First-principles data

Task: estimate the r²SCAN+rVV10 result for a surface Si atom (bonded to 3 N, and to O of the adsorbate; 0.3 Å below the adsorbate-free surface's top heavy atom) beside reacted HCOOH (split into OH (on Si) and CHO (on N and Si)) on adsorbate-free β-Si3N4(0001) (adsorbed at a surface density of 0.67 × 10¹⁴ per cm²) (remark: the surface is metastable, as it has a lower form; other products may be lower).
Answer: shortest bond length Si-N 1.62 Å, longest bond length Si-N 1.79 Å and bond length Si-O (to the adsorbate) 1.73 Å